[r2SCAN+rVV10] tetragonal strontium lead bromide SrPbBr₄ [#141]: magnetic moment = 0.00 μB per atom